| Crystal | Space group | experiment | Method | Result |
|---|---|---|---|---|
| ZrTiSi | P4/nmm, No. 129 | - | r2SCAN | density 5.22 g/cm³; cohesive energy 5.84 eV/atom; states at Fermi level 0.55 per eV per atom |
| HgWO4 | C2/c, No. 15 | density = 9.212 g/cm³ (monoclinic) | PBEsol | density 9.16 g/cm³ |
| Sr2Mn2BiAs3 | Pmmn | - | r2SCAN | energy of formation -0.89 eV per atom |
| Li2ZrCl6 | P-31m, No. 162 | - | HSE06 | theoretical band gap 4.53 eV |